DFT results

## Tl3Mn3O3(BO3)2 [P321]
DFT (r2SCAN) results
atomic volume: 14 Å^3/atom

## KCrCl3 [Cc]
r2SCAN+U+rVV10 results
magnetic moment per atom: 0.0 Bohr magnetons per atom

## LiLa2TaO6 [C2/m]
G0W0 with the Bethe-Salpeter equation (from r2SCAN) results
remark: estimated for the indirect exciton, with the direct one at 5.74 eV
calculated G0W0+BSE optical gap: 5.54 eV

## SrCa2P2 [P63/mmc]
HSEsol results
atomic volume: 28 Å^3/atom

## Ta3VC4 [Pm-3m]
DFT (r2SCAN) results
bulk modulus B0: 318 GPa

## Zr2CuAl5 [I4/mmm]
DFT (PBE) results
magnetic moment per atom: 0.0 Bohr magnetons per atom

## Cs2NiGeBr6 [P-3m1]
DFT (r2SCAN) results
maximum local magnetic moment: 1.56 μB
magnetisation μ0M: 0.00 T
energetic preference for ferromagnetism over the lowest-lying alternative ordering: -3 meV per magnetic atom

## cuprous sulfate [Fddd]
r2SCAN+D4 results
magnetic moment per atom: 0.0 Bohr magnetons per atom

## Sc2TiRh4Be [P4/mmm], NSP calculation
DFT (r2SCAN) results
shear modulus of elasticity: 68 GPa
elastic modulus: 181 GPa

## Th3OsAs2 [P4/nmm]
the learned potential PET-MAD, at its own relaxed structure and not DFT's results
volume after relaxation with a machine-learning potential only: 26.35 Å^3/atom
formation energy E_f from a purely MLIP-based relaxation: -1.139 eV per atom
ML-predicted energy above hull at the ML-relaxed geometry: 21 meV atom⁻¹

## ErIr2In [Fm-3m]
DFT (r2SCAN) results
ρ_calc: 15.55 g/cc
energy relative to competing phases: 93 meV atom⁻¹
density of states at the Fermi energy: 0.10 per eV per atom

## Cs2PbZnF6 [Fm-3m]
HSE06 with spin-orbit coupling results
difference between the direct and fundamental band gaps (HSE06+SOC): 0.58 eV
HSE06 band gap reduction due to spin-orbit coupling: 0.72 eV

## Na2BaZnAs2 [Pmc21]
hybrid DFT (HSE06) results
calculated band gap: 0.4 eV

## Rb5OI2Br [P4mm]
r2SCAN+rVV10 results
ρ_calc: 3.57 g/cc
energy relative to competing phases: 23 meV atom⁻¹
cohesive energy of the solid: 2.85 eV per atom

## TiNbVMoC4 [P3m1]
DFT (r2SCAN) results
bulk modulus B0: 308 GPa

## NiTa3S6 [P63/mcm]
r2SCANh results
calculated band gap: 0.0 eV
experimental value: NiTa3S6 (P6322): band gap = 0 eV (metallic, no gap)